First-principles data

r²SCAN+U shifted to the HSE06 gap predicts that Li6Ni2O7 (P-1, No. 2) has a refractive index at long wavelengths of 2.60, an electronic permittivity of 6.75, a refractive index at 589 nm of 3.51, a birefringence at long wavelengths of 0.445, a birefringence at 589 nm of 1.599 and an onset of direct absorption at 1 per μm of 2.09 eV.